- Ge3La2Zn6 (P-62m): PBE formation enthalpy -0.46 eV atom⁻¹
- ordered Sr3Sb1.5P0.5 (R-3c): r2SCAN+rVV10 calculated smallest direct band-gap energy Eg,dir 0.39 eV
- C5Ta4Ti (I4/m): r2SCAN+rVV10 density 12.71 g/cm3, energy relative to competing phases -19 meV atom⁻¹, crystal binding energy relative to isolated atoms 8.50 eV atom⁻¹, total density of states (TDOS) at EF 0.29 per eV per atom
- AuCuMgPd (P4/nmm): r²SCAN formation enthalpy -0.41 eV atom⁻¹